Simulation summary

We ran ωB97M-V/C-PCM//B3LYP-D4 on Si–O bond cleavage in Si(OSiH₃)(OH)₂-OH (SiO₂ cluster model) by HF₂⁻ and NH₄⁺ in aqueous solution (3 further explicit waters, etchant at 1 mol/L, its parts already together, associative path) (remark: this method missed its lab check) and found that its ΔG‡ at 25 °C (maximum rise in G from the reactants or any prior minimum) is 47.1 kJ/mol and its lg(k/s⁻¹) per bond from Eyring theory at 25 °C and c(preassociated etchant) = 1 mol/L is 4.5.

When the oxidation of the Al–N bond in the AlN cluster model Al(OH)₂(H₂O)-NH₂ by H₂O₂ in aqueous solution (3 further explicit waters, etchant at 1 mol/L, multistep oxidation) is calculated with PBE0-D3(BJ)/SMD//B3LYP-D4 (remark: this method missed its lab check; the metal has fewer neighbors than in many solids, so may react far more easily than its film; the metal may hold too few waters; ωB97M-V's barriers on metals are below measured ones), the ΔG‡ at 25 °C (maximum rise in G from the reactants or any prior minimum) is 134.6 kJ/mol and the lg(k/s⁻¹) per bond from Eyring theory at 25 °C and c(etchant) = 1 mol/L is -10.8.